DFT results

Calculations on tetragonal P42/nmc HfO2 with Sc substituting 12.5% of the cation sites and charge-compensating vacancies on 3.12% of the O sites (clamped to the polar phase's (001) plane at -2% biaxial strain, in its own lowest orientation, one quasi-random Hf28Sc4O62 cell) with r2SCAN meta-GGA (remark: the same calculation in r2SCAN+rVV10 missed its lab check) yield an energy relative to the polar orthorhombic Pca2_1 film of 5.0 meV per formula unit. With r2SCAN meta-GGA, we obtain for Y-doped m-HfO2 (P21/c), 6.25 cat% Y, with 1.56% compensating O vacancies (clamped to the polar phase's (001) plane at 0% biaxial strain, in its own lowest orientation, one quasi-random Hf30Y2O63 cell) (remark: not checked against measurements) an energy relative to the polar orthorhombic Pca2_1 film of -41.3 meV per formula unit. With r2SCAN+rVV10, we obtain for tetragonal P42/nmc ZrO2 with Ba substituting 6.25% of the cation sites and charge-compensating vacancies on 3.12% of the O sites (clamped to the polar phase's (111) plane at +2% biaxial strain, in its own lowest orientation, one quasi-random Zr30Ba2O62 cell) (remark: this method missed its lab check; the polar phase is strongly distorted; the tetragonal cell is distorted, and is tetragonal only on average) an energy relative to the polar orthorhombic Pca2_1 film of -12.6 meV per formula unit. With r2SCAN+rVV10, we obtain for polar orthorhombic (Pca21) HfO2 with Gd on 6.25% of the cation sites and compensating vacancies on 1.56% of the O sites (clamped to the polar phase's (001) plane at +3% biaxial strain, in its own lowest orientation, one quasi-random Hf30Gd2O63 cell) (remark: not checked against measurements) an energy relative to the polar orthorhombic Pca2_1 film of -26.9 meV per formula unit. Calculations on Ti-doped polar orthorhombic HfO2 (Pca2₁) with Ti on 12.5% of cation sites (clamped to the polar phase's (001) plane at +2% biaxial strain, in its own lowest orientation, one quasi-random Hf28Ti4O64 cell) with DFT-LDA (remark: not checked against measurements) yield an energy relative to the polar orthorhombic Pca2_1 film of -13.1 meV per formula unit. Calculations on the antipolar Pbca phase of ZrO2 with 6.25% Sn substitution on the cation sublattice (clamped to the polar phase's (001) plane at 0% biaxial strain, in its own lowest orientation, one quasi-random Zr30Sn2O64 cell) with r2SCAN+rVV10 (remark: not checked against measurements) yield an energy relative to the polar orthorhombic Pca2_1 film of -11.3 meV per formula unit. Calculations on the polar Pca2₁ phase of ZrO2 with 6.25 cat.% La and compensating vacancies on 1.56% of O sites (clamped to the polar phase's (111) plane at +1% biaxial strain, in its own lowest orientation, one quasi-random Zr30La2O63 cell) with HSE06 on r2SCAN+rVV10 geometries (remark: not checked against measurements) yield an energy relative to the polar orthorhombic Pca2_1 film of 0.0 meV per formula unit. With DFT (PBEsol), we obtain for Gd-doped m-Hf0.5Zr0.5O2 (P21/c), 12.5 cat% Gd, with 3.12% compensating O vacancies (clamped to the polar phase's (111) plane at +2% biaxial strain, in its own lowest orientation, one quasi-random Hf14Zr14Gd4O62 cell) (remark: not checked against measurements; the polar phase is strongly distorted) an energy relative to the polar orthorhombic Pca2_1 film of 6.4 meV per formula unit. With DFT-LDA, we obtain for Er-doped m-HfO2 (P21/c), 6.25 cat% Er, with 1.56% compensating O vacancies (clamped to the polar phase's (001) plane at +2% biaxial strain, in its own lowest orientation, one quasi-random Hf30Er2O63 cell) (remark: not checked against measurements) an energy relative to the polar orthorhombic Pca2_1 film of -72.6 meV per formula unit. With DFT-LDA, we obtain for the antipolar Pbca phase of Hf0.5Zr0.5O2 with 12.5% Ti substitution on the cation sublattice (clamped to the polar phase's (001) plane at -2% biaxial strain, in its own lowest orientation, one quasi-random Hf14Zr14Ti4O64 cell) (remark: not checked against measurements) an energy relative to the polar orthorhombic Pca2_1 film of -39.7 meV per formula unit. With r2SCAN+rVV10, we obtain for antipolar orthorhombic Pbca HfO2 with a neodymium cation fraction of 6.25% and a compensating oxygen-vacancy concentration of 1.56% of O sites (clamped to the polar phase's (001) plane at -2% biaxial strain, in its own lowest orientation, one quasi-random Hf30Nd2O63 cell) (remark: not checked against measurements) an energy relative to the polar orthorhombic Pca2_1 film of -42.0 meV per formula unit. Calculations on polar orthorhombic (Pca21) Hf0.5Zr0.5O2 with Ce on 12.5% of the cation sites (clamped to the polar phase's (111) plane at -2% biaxial strain, in its own lowest orientation, one quasi-random Hf14Zr14Ce4O64 cell) with r2SCAN meta-GGA (remark: not checked against measurements) yield an energy relative to the polar orthorhombic Pca2_1 film of -0.4 meV per formula unit. Calculations on polar orthorhombic Hf0.5Zr0.5O2 (space group Pca2₁) (clamped to the polar phase's (101) plane at +1% biaxial strain, in its own lowest orientation, one quasi-random Hf16Zr16O64 cell) with r2SCAN+rVV10 (remark: not checked against measurements) yield an energy relative to the polar orthorhombic Pca2_1 film of -0.1 meV per formula unit. With DFT-LDA, we obtain for polar orthorhombic (Pca21) ZrO2 with Er on 6.25% of the cation sites and compensating vacancies on 1.56% of the O sites (clamped to the polar phase's (001) plane at 0% biaxial strain, in its own lowest orientation, one quasi-random Zr30Er2O63 cell) (remark: not checked against measurements) an energy relative to the polar orthorhombic Pca2_1 film of 0.0 meV per formula unit. Calculations on monoclinic (P21/c) ZrO2 with uncompensated vacancies on 1.56% of the O sites (clamped to the polar phase's (001) plane at -2% biaxial strain, in its own lowest orientation, Zr32O63 cell) with DFT-LDA (remark: not checked against measurements) yield an energy relative to the polar orthorhombic Pca2_1 film of -23.0 meV per formula unit. Calculations on tetragonal P42/nmc Hf0.5Zr0.5O2 with Sr substituting 6.25% of the cation sites and charge-compensating vacancies on 3.12% of the O sites (clamped to the polar phase's (111) plane at +2% biaxial strain, in its own lowest orientation, one quasi-random Hf15Zr15Sr2O62 cell) with r2SCAN meta-GGA (remark: the same calculation in r2SCAN+rVV10 missed its lab check; the tetragonal cell is distorted, and is tetragonal only on average) yield an energy relative to the polar orthorhombic Pca2_1 film of -12.1 meV per formula unit. With r2SCAN+rVV10, we obtain for monoclinic (P21/c) Hf0.5Zr0.5O2 with Ba on 3.12% of the cation sites and compensating vacancies on 1.56% of the O sites (clamped to the polar phase's (111) plane at 0% biaxial strain, in its own lowest orientation, one quasi-random Zr16Hf15BaO63 cell) (remark: not checked against measurements; the monoclinic phase is strongly distorted) an energy relative to the polar orthorhombic Pca2_1 film of 69.7 meV per formula unit. With HSE06 on r2SCAN+rVV10 geometries, we obtain for antipolar orthorhombic Pbca Hf0.5Zr0.5O2 with an yttrium cation fraction of 12.5% and a compensating oxygen-vacancy concentration of 3.12% of O sites (clamped to the polar phase's (001) plane at +2% biaxial strain, in its own lowest orientation, one quasi-random Hf14Zr14Y4O62 cell) (remark: not checked against measurements) an energy relative to the polar orthorhombic Pca2_1 film of -10.7 meV per formula unit. Calculations on Zn-doped m-Hf0.5Zr0.5O2 (P21/c), 3.12 cat% Zn, with 1.56% compensating O vacancies (clamped to the polar phase's (001) plane at -2% biaxial strain, in its own lowest orientation, one quasi-random Zr16Hf15ZnO63 cell) with DFT (PBEsol) (remark: not checked against measurements) yield an energy relative to the polar orthorhombic Pca2_1 film of -42.6 meV per formula unit. Calculations on tetragonal P42/nmc ZrO2 with Ga substituting 6.25% of the cation sites and charge-compensating vacancies on 1.56% of the O sites (clamped to the polar phase's (001) plane at -1% biaxial strain, in its own lowest orientation, one quasi-random Zr30Ga2O63 cell) with DFT (PBEsol) (remark: the same calculation in r2SCAN+rVV10 missed its lab check) yield an energy relative to the polar orthorhombic Pca2_1 film of -5.2 meV per formula unit. Calculations on antipolar o-HfO2 (Pbca) with uncompensated V_O on 1.56% of O sites (clamped to the polar phase's (001) plane at 0% biaxial strain, in its own lowest orientation, Hf32O63 cell) with r2SCAN meta-GGA (remark: not checked against measurements) yield an energy relative to the polar orthorhombic Pca2_1 film of -15.4 meV per formula unit. Calculations on Sn-doped tetragonal Hf0.5Zr0.5O2 (P42/nmc) with 6.25% of the cation sites substituted (clamped to the polar phase's (111) plane at +2% biaxial strain, in its own lowest orientation, one quasi-random Hf15Zr15Sn2O64 cell) with DFT-LDA (remark: the same calculation in r2SCAN+rVV10 missed its lab check; the tetragonal cell is distorted, and is tetragonal only on average) yield an energy relative to the polar orthorhombic Pca2_1 film of 21.0 meV per formula unit. With r2SCAN meta-GGA, we obtain for polar orthorhombic (Pca21) ZrO2 with Sr on 6.25% of the cation sites and compensating vacancies on 3.12% of the O sites (clamped to the polar phase's (001) plane at +2% biaxial strain, in its own lowest orientation, one quasi-random Zr30Sr2O62 cell) (remark: not checked against measurements) an energy relative to the polar orthorhombic Pca2_1 film of -17.0 meV per formula unit. With HSE06 on r2SCAN+rVV10 geometries, we obtain for antipolar orthorhombic (Pbca) HfO2 with Lu on 6.25% of the cation sites and compensating vacancies on 1.56% of the O sites (clamped to the polar phase's (001) plane at 0% biaxial strain, in its own lowest orientation, one quasi-random Hf30Lu2O63 cell) (remark: not checked against measurements) an energy relative to the polar orthorhombic Pca2_1 film of -10.0 meV per formula unit. With HSE06 on r2SCAN+rVV10 geometries, we obtain for tetragonal P42/nmc HfO2 with La substituting 12.5% of the cation sites and charge-compensating vacancies on 3.12% of the O sites (clamped to the polar phase's (111) plane at 0% biaxial strain, in its own lowest orientation, one quasi-random Hf28La4O62 cell) (remark: the same calculation in r2SCAN+rVV10 missed its lab check; the tetragonal cell is distorted, and is tetragonal only on average; nearer to cubic than to tetragonal) an energy relative to the polar orthorhombic Pca2_1 film of -16.4 meV per formula unit. With r2SCAN meta-GGA, we obtain for antipolar orthorhombic (Pbca) ZrO2 with Nd on 6.25% of the cation sites and compensating vacancies on 1.56% of the O sites (clamped to the polar phase's (001) plane at -2% biaxial strain, in its own lowest orientation, one quasi-random Zr30Nd2O63 cell) (remark: not checked against measurements) an energy relative to the polar orthorhombic Pca2_1 film of -30.9 meV per formula unit. With DFT (PBEsol), we obtain for the polar Pca2₁ phase of HfO2 with 6.25 cat.% Sc and compensating vacancies on 1.56% of O sites (clamped to the polar phase's (111) plane at 0% biaxial strain, in its own lowest orientation, one quasi-random Hf30Sc2O63 cell) (remark: not checked against measurements) an energy relative to the polar orthorhombic Pca2_1 film of -0.2 meV per formula unit. With r2SCAN meta-GGA, we obtain for In-doped m-ZrO2 (P21/c), 6.25 cat% In, with 1.56% compensating O vacancies (clamped to the polar phase's (001) plane at 0% biaxial strain, in its own lowest orientation, one quasi-random Zr30In2O63 cell) (remark: not checked against measurements) an energy relative to the polar orthorhombic Pca2_1 film of -40.7 meV per formula unit. With r2SCAN+rVV10, we obtain for antipolar orthorhombic Pbca HfO2 with a lanthanum cation fraction of 6.25% and a compensating oxygen-vacancy concentration of 1.56% of O sites (clamped to the polar phase's (111) plane at +1% biaxial strain, in its own lowest orientation, one quasi-random Hf30La2O63 cell) (remark: not checked against measurements) an energy relative to the polar orthorhombic Pca2_1 film of -11.9 meV per formula unit. With r2SCAN+rVV10, we obtain for antipolar orthorhombic Pbca HfO2 with a beryllium cation fraction of 3.12% and a compensating oxygen-vacancy concentration of 1.56% of O sites (clamped to the polar phase's (001) plane at +2% biaxial strain, in its own lowest orientation, one quasi-random Hf31BeO63 cell) (remark: not checked against measurements) an energy relative to the polar orthorhombic Pca2_1 film of -7.2 meV per formula unit. With r2SCAN+rVV10, we obtain for Sr-doped m-Hf0.5Zr0.5O2 (P21/c), 3.12 cat% Sr, with 1.56% compensating O vacancies (clamped to the polar phase's (001) plane at 0% biaxial strain, in its own lowest orientation, one quasi-random Zr16Hf15SrO63 cell) (remark: not checked against measurements) an energy relative to the polar orthorhombic Pca2_1 film of -20.4 meV per formula unit. With HSE06 on r2SCAN+rVV10 geometries, we obtain for monoclinic HfO2 (P21/c) with uncompensated O vacancies on 3.12% of O sites (clamped to the polar phase's (001) plane at +2% biaxial strain, in its own lowest orientation, Hf32O62 cell) (remark: not checked against measurements) an energy relative to the polar orthorhombic Pca2_1 film of -85.3 meV per formula unit.